Crystal, Symmetry, Theory, Remark, Result
Ti2Mo2CN3, P63/mmc, DFT (r2SCAN), -, magnetic moment 0.0 Bohr magnetons per atom
Al3 Li2 O6 Pt1, "R-3m, No. 166", DFT (r2SCAN), -, shear modulus μ 115 GPa; modulus of elasticity 283 GPa
Te3 Tm2, "Fddd, No. 70", hybrid DFT (HSE06), 4f levels left out, theoretical direct gap Eg^dir 1.09 eV
BaNb3O6, P6322, G₀W₀@r²SCAN, -, reduction in band dispersion at EF by G₀W₀ corrections to r²SCAN -6 %; width of the occupied bands in r²SCAN-based single-shot GW 0.70 eV; Z(EF) from r2SCAN-based G0W0 0.60
Ca1 O4 Zn3, "Pmn21, No. 31", DFT (r2SCAN), -, E_f -2.0 eV per atom
Ag5Sb2, R-3m, rev-vdW-DF2, -, density 9.19 g/cm3; electronic density of states at the Fermi level N(EF) 0.352 per eV per atom
SrNi2Ge, Pmmn, DFT (r2SCAN), -, "r.m.s. velocity on the Fermi surface 5.44 10⁵ m/s; ωp,mid/ωp,min 4.5"
cubic Zr2C, "Fd-3m, No. 227", DFT (PBEsol), -, room-temperature resistivity 16 uOhm cm